| Formula | Method | Remark | Result |
|---|---|---|---|
| amorphous Sn–Se (13 at.% Sn and 87 at.% Se) | r²SCAN with HSE06's shift | a learned potential made the glass; this method failed a lab check: Tauc gap, between like materials | calculated Tauc-plot optical bandgap 1.42 eV |
| amorphous B₀.₅₄Zr₀.₂₂K₀.₁₅Al₀.₀₉Ox | r2SCAN | a learned potential made the glass | ε(0) 7.39 |
| amorphous Ga–Ge–Te–Se (7 at.% Ga, 40 at.% Ge, 32.9 at.% Te and 20.1 at.% Se) | a learned potential | - | mass density 5.094 g/cm³; number density of atoms 33.43 atoms/nm³; average coordination number Z 3.069 |
| amorphous Al76Zr24 oxide | r2SCAN | a learned potential made the glass | ε(0) 12.0 |
| amorphous In70Ge30 oxide | r2SCAN | a learned potential made the glass | ε(0) 14.0 |
| amorphous Hf₀.₅₄Ta₀.₂₅Y₀.₁₄Si₀.₀₇Ox | r²SCAN+rVV10 | a learned potential made the glass | mass density 8.136 g/cm³; tensile modulus 130 GPa; average cation coordination 6.21; average distance between bonded atoms 2.092 Å; formation energy E_f -3.52 eV per atom |
| amorphous Co–Fe–B (34 at.% Co, 32 at.% Fe and 34 at.% B) | r2SCAN | a learned potential made the glass | mass density 7.490 g/cm³; average atomic coordination 11.9; average distance between bonded atoms 2.356 Å; formation energy E_f -0.0391 eV per atom |
| amorphous Sn₀.₄₇In₀.₄₄W₀.₀₉Ox | r²SCAN with HSE06's shift | a learned potential made the glass | calculated Tauc-plot optical bandgap 2.71 eV; real part of the refractive index at 633 nm 2.091 |
| amorphous Fe–Co–P (73 at.% Fe, 15 at.% Co and 12 at.% P) | r2SCAN | a learned potential made the glass | mass density 7.473 g/cm³; average atomic coordination 12.5; average distance between bonded atoms 2.566 Å; formation energy E_f -0.0397 eV per atom |
| amorphous Ge–Sb–Te–S (16 at.% Ge, 19 at.% Sb, 22 at.% Te and 43 at.% S) | r2SCAN | a learned potential made the glass | ε(0) 16.9 |
| amorphous Al86Si14 oxide | r²SCAN+rVV10 | a learned potential made the glass | mass density 3.098 g/cm³; tensile modulus 153 GPa; average cation coordination 4.59; average distance between bonded atoms 1.795 Å; formation energy E_f -3.17 eV per atom |
| amorphous Sn₀.₆₁Ga₀.₂₇Ge₀.₁₂Ox | r²SCAN+rVV10 | a learned potential made the glass | mass density 6.150 g/cm³; tensile modulus 131 GPa; average cation coordination 5.47; average distance between bonded atoms 2.007 Å; formation energy E_f -1.80 eV per atom |
| amorphous Hf-La-Si-Al-O-N (cation ratio Hf:La:Si:Al = 59:20:11:10, N/(N+O) = 0.45) | r²SCAN+rVV10 | a learned potential made the glass | mass density 7.818 g/cm³; tensile modulus 130 GPa; average cation coordination 5.66; average distance between bonded atoms 2.182 Å; formation energy E_f -2.67 eV per atom |
| amorphous Hf₀.₃₇Zr₀.₃₂Ta₀.₃₁Ox | r²SCAN+rVV10 | a learned potential made the glass | mass density 7.535 g/cm³; tensile modulus 123 GPa; average cation coordination 6.25; average distance between bonded atoms 2.076 Å; formation energy E_f -3.46 eV per atom |
| amorphous Ge–Se (23 at.% Ge and 77 at.% Se) | r²SCAN+rVV10 | a learned potential made the glass | mass density 4.179 g/cm³; tensile modulus 13.8 GPa; average atomic coordination 2.46; average distance between bonded atoms 2.375 Å; formation energy E_f -0.125 eV per atom |
| amorphous Ge–Sb–Te–Se (25 at.% Ge, 34 at.% Sb, 7 at.% Te and 34 at.% Se) | r²SCAN+rVV10 | a learned potential made the glass | mass density 5.368 g/cm³; tensile modulus 29.2 GPa; average atomic coordination 2.95; average distance between bonded atoms 2.645 Å; formation energy E_f -0.0461 eV per atom |
| amorphous Si50B30Ca10Mg10 oxynitride with 30% N | r²SCAN with HSE06's shift | a learned potential made the glass | calculated Tauc-plot optical bandgap 5.46 eV; real part of the refractive index at 633 nm 1.651 |
| amorphous Ti50La26Si24 oxide | r²SCAN+rVV10 | a learned potential made the glass | mass density 4.299 g/cm³; tensile modulus 96.3 GPa; average cation coordination 5.66; average distance between bonded atoms 2.093 Å; formation energy E_f -3.37 eV per atom |
| amorphous Ge–Sb–Se (31 at.% Ge, 7 at.% Sb and 62 at.% Se) | r2SCAN | a learned potential made the glass | ε(0) 11.7 |
| amorphous Ta56Nb44 oxide | r²SCAN+rVV10 | a learned potential made the glass | mass density 5.855 g/cm³; tensile modulus 78.6 GPa; average cation coordination 5.55; average distance between bonded atoms 1.958 Å; formation energy E_f -2.94 eV per atom |
| amorphous Ni–P–N (65 at.% Ni, 17 at.% P and 18 at.% N) | r2SCAN | a learned potential made the glass | mass density 7.054 g/cm³; average atomic coordination 9.58; average distance between bonded atoms 2.370 Å; formation energy E_f -0.101 eV per atom |
| amorphous Ge–Se–S (36 at.% Ge, 31 at.% Se and 33 at.% S) | r²SCAN+rVV10 | a learned potential made the glass | mass density 3.557 g/cm³; tensile modulus 18.0 GPa; average atomic coordination 2.68; average distance between bonded atoms 2.314 Å; formation energy E_f -0.236 eV per atom |
| amorphous Ti62Hf21Si17 oxide | r²SCAN with HSE06's shift | a learned potential made the glass | calculated Tauc-plot optical bandgap 4.22 eV; real part of the refractive index at 633 nm 2.197 |
| amorphous Si₀.₃₇B₀.₃₅Al₀.₂₈Ox | r2SCAN | a learned potential made the glass | ε(0) 4.37 |